At the DFT-r2SCAN level, neutral V_In in InGaAs2 (I-42d) (remark: unsure) shows a ΔM_tot per vacancy of 0.00 μB. At the DFT-r2SCAN level, neutral V_O in Sc2HfSiO4(AsO4)2 (Imma) shows a ΔM_tot per vacancy of 0.00 μB. At the DFT-r2SCAN level, neutral V_Zn in Rb2MgZn2Si2H10 (C2/c) shows a ΔM_tot per vacancy of 0.00 μB. According to DFT-r2SCAN, a neutral Fe vacancy in TiFePt2 (Pmmn) has a ΔM_tot per vacancy of -2.86 μB. According to DFT-r2SCAN, neutral V_N in ZnGa17N18 (Cm) has a ΔM_tot per vacancy of 0.81 μB. According to r2SCANh, neutral V_Cd in Cd3Zn4Al4Se12 (P1) has a ΔM_tot per vacancy of 0.00 μB. At the DFT-r2SCAN level, neutral V_N in NaSr2CoN3 (P21/m) shows a ΔM_tot per vacancy of 1 μB. At the r2SCAN+rVV10 level, neutral V_N in CaBiN (Cmcm) shows a ΔM_tot per vacancy of 0.00 μB.